Crystal	Case	Method	Remark	eQV_zz/h at the ⁷⁵As nucleus [MHz]
ZB GaAs	vacancy–N complex (V_As–N_As), charge 0, spin 1/2, about C1 symmetry, nucleus: As with 4 Ga at 2.44 to 2.56 Å, 2.56 Å from the atom with the most spin	DD-PBE0 on HSE06 geometries	this charge is never the stable one; the sign means little, as η is near 1	29.2